Simulation summary

VS2 (vanadium disulfide), two-dimensional (2D) nanosheet, bilayer, one layer rotated by 180°, S directly above S by PBE+D3(BJ) → net magnetic moment μ 0.3 μB/atom